[MS2] tetragonal S1 Se1 Sr2 (P4/mmm): SrS–SrSe mixing energy (Fm-3m endmembers as reference) = 14.60 meV/atom